- BaAg2SiS2Te2 in C2, +0.8% biaxial strain in the (001) plane: r²SCAN strain energy 0.451 meV per atom, direction-averaged in-plane stress σip (positive for tension) 0.326 GPa